Calculated properties

formula  case  theory  remark  isotropic part of the ²⁵Mg hyperfine tensor [MHz]  axial component b of the ²⁵Mg hyperfine tensor (A∥ = A_iso + 2b) [MHz]
periclase (MgO)  complex of O-site N and O-site N (N_{O}–N_{O}), charge +1, spin 1/2, about D2h symmetry, nucleus: Mg with 4 O at 1.95 to 2.20 Å and 2 N at 1.97 Å, 1.97 Å from the atom with the most spin, mean of 2 alike  r²SCAN on HSE06 geometries  this charge is never the stable one; the isotropic part lacks core polarization  2.24  -0.25